First-principles data

1. B replacing Si at the (211) twin in C11b-structured WSi₂, areal solute density 1/0.85 nm⁻²: r²SCAN (remark: not checked against measurements) segregation energy from a substitutional site in bulk WSi2 (negative if bound) (most stable site) -1.15 eV
2. pristine (0001) facet of β-phase Si₃N₄, intact adsorbed acetic acid, areal coverage of 0.67 per square nanometer: r²SCAN on r²SCAN+rVV10 geometries (remark: the surface is metastable, as it has a lower form; at best metastable, as a reacted form is lower) shift of the vacuum level by the adsorbate (relative to the adsorbate-free surface) -0.08 eV
3. O-site vacancy in amorphous quaternary In–Ga–Zn–O, In:Ga:Zn = 3:2:1, average of all samples: HSE06 (remark: a learned potential made the glass; not checked against measurements; the RPA puts such levels lower in energy) transition level below conduction band (+2/0, between each charge's most stable site) -0.19 eV
4. amorphous InGaZnO4 (cooled at 3 K/ps), O atom (bonded to 1 In and 2 Ga; 2.77 Å from the defect) at interstitial H (charge -1; as a hydroxyl; nearest metals Ga at 2.4 Å, In at 2.7 Å, Ga at 2.7 Å, In at 2.9 Å and Ga at 3.2 Å): r²SCAN (remark: such values missed their lab check; a learned potential made the glass; it may ionize in a larger cell; metals trap two of the electrons, and in HSE06 such forms are almost never as stable as charge +1) quadrupole coupling C_Q of ¹⁷O 6.00 MHz, field-gradient asymmetry η 0.12
5. Rh(C2H4)2Cp adsorbed on Rh(111): rev-vdW-DF2 zero-point energy change on adsorption -0.07 eV, net Bader charge on the adsorbate 0.10 e, work function change on adsorption (one adsorbate per 1.57 nm²) -1.12 eV, highest harmonic wavenumber of the adsorbate 3113 cm-1
6. N vacancy close to the Si₃N₄/GaN interface for the two polar orientations of GaN, depth 3.4 Å in a-Si₃N₄ from interface 1 with the Ga face (0001) of GaN, site with 3 Si neighbours: r²SCAN (remark: one site in one model; the same calculation in HSE06 missed its lab check) transition level above valence band of GaN (+1/0) 2.10 eV
7. MgO (Fm-3m), shear displacement of 1/2[1-10] across the (110) slip plane: HSE06 on r²SCAN geometries (remark: not checked against measurements) unstable stacking fault energy (relaxed only along the normal) 1062 mJ/m²
8. dried amorphous SiO₂ surface exposing strained Si sites (free OH density 1.4 nm⁻²), reaction [C6H5N]H* + MoCl5 → [C6H5N]MoCl4* + HCl at a full inhibitor layer of aniline (bound by aniline → C6H6N* + H*; 1.4 per nm²), less one molecule per cell,, slab cell with a surface area of 1.45 nm²: HSE06-D3(BJ)//r²SCAN+rVV10 (remark: not checked against measurements; one patch of a glass that a learned potential made; the slab has a lower form) transition-state energy (relative to the separated reactants) 0.96 eV, activation barrier (from the adsorbed state) 2.16 eV, reaction energy (from the separated reactants to the adsorbed products) -0.46 eV, reaction energy (from the separated reactants to the separated products) -0.20 eV
9. second intermediate in the aqueous cleavage of the Ti-N bond of Ti(OH)3-NH2 (a cluster model of the oxidised surface of a nitride of Ti) by HF2⁻, 3 further explicit waters, etchant at 1 mol/L, a path on which the metal first binds the new group; at this point: with the bond whole and a new group other than water on the metal: B3LYP-D4/C-PCM Ti-N distance (bond to the leaving group) 2.209 Å
10. oxygen interstitial (O_i) in a-In-Ga-Zn-O with In:Ga:Zn = 4:2:3, charge -2, as an oxide ion, with O bonded to Ga at 1.92 Å, Zn at 1.96 Å, Ga at 2.06 Å, In at 2.23 Å: r²SCAN (remark: a learned potential made the glass) highest harmonic wavenumber of the defect's atoms, with the host held 560 cm-1, Bader charge of that O -1.32 e
11. a-HfO₂ with an OH site density of 6.7 sites/nm², reaction O-[C3H9Si]* + MoCl5 → O-MoCl4* + [C3H9Si]Cl at a full inhibitor layer of (dimethylamino)trimethylsilane (bound by SiMe3(NMe2) + H* → SiC3H9* + C2H7N; 2.5 per nm²), less one molecule per cell,, 1.19 nm² periodic slab, gas held at 10 Pa: transition-state theory on HSE06-D3(BJ)//r²SCAN+rVV10 (remark: not checked against measurements; one patch of a glass that a learned potential made; other bonds change too; with estimated vibrations) log10 of the rate constant of the reaction from the adsorbed state in s⁻¹ (400 °C) -5.9
12. aqueous Ge-O scission with H₃PO₄ as the etching species (Ge(OH)₃-OSiH₃ cluster for SiGe oxide), associative pathway, 3 additional explicit waters, etchant concentration 1 mol/L: LC-ωPBE-D3(BJ)/SMD//B3LYP-D4 (remark: this method missed its lab check) Gibbs energy barrier at 25 °C (largest rise from the reactants or any minimum reached first) 40.6 kJ/mol, log10 of the Eyring rate per bond in s⁻¹ (25 °C, 1 mol/L of etchant) 5.7
13. gaseous SO2Cl, name: chlorodioxosulfur: r²SCAN-D4//ωB97X-D3(BJ) (remark: this method's mean absolute error is over its lab check's limit) adiabatic electron affinity 3.93 eV
14. tetragonal HfO₂ in P42/nmc with Mo at 12.5% of the cation sites and cation vacancies at 6.25% of the cation sites for charge neutrality, zero pressure, one Hf₂₆Mo₄O₆₄ SQS: GGA-PBEsol (remark: not checked against measurements; the tetragonal cell is distorted, and is tetragonal only on average) mean optical permittivity 5.46
15. one H atom captured by and sitting in an O vacancy of amorphous In₂O₃: DD-PBE0 (remark: a learned potential made the glass; not checked against measurements) standard deviation over sites of the reaction energy per H of filling the vacancy from H2 gas (charge 0 when empty and +1 when filled, Fermi level at the conduction band minimum) 0.32 eV, standard deviation over sites of the reaction energy per H of filling the vacancy from H2 gas (charge +2 when empty and +1 when filled, Fermi level at the conduction band minimum) 0.36 eV
16. amorphous In-Ga-Zn oxide (In:Ga:Zn = 2:1:1), Ga atom (bonded to 4 O; 3.26 Å from the defect) at an O vacancy holding two H (charge +2; as one H on metal and a hydroxyl; the missing O was bonded to 1 In, 1 Ga and 2 Zn; nearest metals In at 1.8 Å, Zn at 2.0 Å, Zn at 2.2 Å, Ga at 2.4 Å and Zn at 3.6 Å): HSE06 on r²SCAN geometries (remark: such values missed their lab check; a learned potential made the glass; the sign means little, as η is near 1) quadrupole coupling C_Q of ⁷¹Ga -17.5 MHz
17. Al-terminated Al₃Ta(110) with an adlayer of CH₃C, lateral cell area: 1.4 nm²: optB88-vdW//rev-vdW-DF2 (remark: not checked against measurements; the surface itself rearranges; at best metastable in rev-vdW-DF2; lies above a mixture of thinner and denser layers in rev-vdW-DF2) mean formation energy per adsorbate (9.3 per nm², against CH4(g) and H2(g)) 2.59 eV
18. zincblende InP (F-43m), B atom occupying an In lattice site (BIn), neutral defects at 1e20 cm⁻³: r²SCAN + T-matrix and Boltzmann transport (remark: this method missed its lab check) lattice thermal conductivity at 300 K (with only the defect's mass change) 33.4 W/(m K), lattice thermal conductivity at 300 K (with only the defect's force-constant change) 32.0 W/(m K)
19. saddle point for the gas-phase CuCl + SiHCl₃ → Cu(SiCl₃) + HCl silylation reaction, reaction path with spin multiplicity 1: ωB97X-D3(BJ) Cu-Cl distance (breaking bond) 2.28 Å, Cu-Cl Mayer bond order (breaking bond) 0.47, H-Si distance (breaking bond) 2.96 Å, H-Si Mayer bond order (breaking bond) 0.06, Cu-Si distance (forming bond) 2.70 Å, Cu-Si Mayer bond order (forming bond) 0.23
20. amorphous oxide with a metal composition of In:Ga:Zn = 1:1:4, O atom (bonded to 1 In, 1 Ga and 2 Zn; 3.76 Å from the defect) at an O vacancy (charge +2; the missing O was bonded to 1 Ga and 3 Zn; nearest metals Zn at 2.2 Å, Zn at 2.4 Å, Ga at 2.4 Å, Zn at 2.6 Å and Ga at 3.1 Å): r²SCAN (remark: such values missed their lab check; a learned potential made the glass) quadrupole coupling C_Q of ¹⁷O -2.26 MHz, field-gradient asymmetry η 0.87
21. isolated neutral Ge–Cs atom pair, lowest-energy state found, zero impact parameter, as a function of c.m. collision energy: scalar-relativistic PBE0 (remark: not checked against measurements) distance of closest approach (at 1 eV) 2.304 Å, distance of closest approach (at 3 eV) 2.090 Å, distance of closest approach (at 10 eV) 1.799 Å, distance of closest approach (at 30 eV) 1.507 Å, distance of closest approach (at 100 eV) 1.181 Å, distance of closest approach (at 300 eV) 0.912 Å
22. elementary step SiH₃Cl* → SiH₂Cl* + H* on the Ru/Si-terminated (110) surface of RuSi in the CsCl structure type: RPBE//rev-vdW-DF2 (remark: not checked against measurements) reaction energy (each species adsorbed separately) 0.01 eV
23. reaction Ru(Me-amd)2(CO)2(g) + 3 [Al(N(CH3)2)3]2(g) → RuAl6(s) + 2 CH3CHNCH3(g) + 9 HN(CH3)2(g) + 9 CH3NCH2(g) + CH2NH(g) + HCN(g) + 2 CO(g), Me-amd: N,N'-dimethylacetamidinate: ωB97M-V with measured sublimation enthalpies and rev-vdW-DF2's formation energy of the solid (remark: this method missed its lab check) reaction enthalpy at 298 K 23.09 eV
24. face-centered cubic Au, substitutional Rh atom (RhAu): RPBE (remark: the same calculation in PBEsol missed its lab check) isotropic principal value of the elastic dipole (positive if it expands the crystal) -3.3 eV
25. Mo(cyclo[CCHCHCHCHCH]) adsorbed on Mo/Si-terminated tetragonal MoSi2(110): rev-vdW-DF2 shortest bond from adsorbate Mo to surface Si 2.40 Å, shortest bond from adsorbate Mo to surface Mo 2.62 Å, shortest bond from adsorbate C to surface Mo 2.21 Å, longest Mo-C bond length within the adsorbate 2.40 Å, longest C-C bond length within the adsorbate 1.45 Å
26. freestanding (110)-oriented Hf₀.₅Zr₀.₅O₂ thin film 8 cation layers thick, cut from the ferroelectric orthorhombic Pca2_1 phase, clean 1×2 slab, polar axis along c, alternating Hf/Zr layers: one-shot HSE06 on r²SCAN+rVV10 orbitals and geometries (remark: this method missed its lab check; the k-mesh can miss a band edge) ionisation energy (from the bulk band edge, mean of both faces) 6.91 eV
27. the aqueous equilibrium [Si(OH)4] + C2H4O3 ⇌ [Si(C2H2O3)(OH)2(H2O)] + H2O, ligand, in any protonation state: glycolate: ωB97M-V/SMD//B3LYP-D4 with no outer waters (remark: not checked against measurements, and ωB97M-V/SMD's mean absolute error on binding constants is 8.1 log units) log10 of the equilibrium constant at 25 °C -4.2, standard Gibbs energy of reaction at 25 °C 24.2 kJ/mol
28. amorphous SiO₂ film on a β-Ga₂O₃(010) substrate, O atom (bonded to 2 Si at 1.61 Å with an angle of 127°; 6.2 Å into the amorphous SiO2 from the interface) in a stack: HSE06 ΔSCF (remark: atoms' shifts narrowly missed their lab check; one small model of the interface; includes this model's interface dipole) core-level O 1s binding-energy shift (relative to the mean line inside the β-Ga2O3) 0.78 eV
29. BN (F-43m), vacancy of N, charge +2, spin 1/2, about Td symmetry, nucleus: B with 4 N at 1.55 to 1.57 Å, 2.57 Å from the atom with the most spin, mean of 12 alike: DD-PBE0 on HSE06 geometries (remark: the sign means little, as η is near 1) quadrupole coupling eQVzz/h of ¹¹B 0.36 MHz
30. asymmetric 61.9° grain boundary (1 -5 5)/(-7 -1 1) (Σ17) in L12 Al3Lu: GGA-PBEsol (remark: not checked against measurements; may depend on the cell's size) grain boundary energy 0.74 J/m²
31. NiSi (Pnma), missing Si atom (VSi): GGA-PBEsol (remark: the same calculation in r2SCAN missed its lab check on diffusion in compounds) effective formation energy (stoichiometric crystal at 300 °C) 1.57 eV
32. formation of RhH(CH₃)Cl(CO) from RhCl(CO) and CH₄ by gas-phase oxidative addition: transition-state theory with Eckart tunneling on PW6B95-D3(BJ)//ωB97X-D3(BJ) (remark: the same calculation in ωB97M-V missed its lab check on rates; needs a change of spin, so may be far slower; may be far slower at low pressure) log10 of the rate constant in cm³ molecule⁻¹ s⁻¹ (100 °C, singlet path, high-pressure limit) -13.9, log10 of the rate constant in cm³ molecule⁻¹ s⁻¹ (200 °C, singlet path, high-pressure limit) -13.6, log10 of the rate constant in cm³ molecule⁻¹ s⁻¹ (300 °C, singlet path, high-pressure limit) -13.3, log10 of the rate constant in cm³ molecule⁻¹ s⁻¹ (400 °C, singlet path, high-pressure limit) -13.0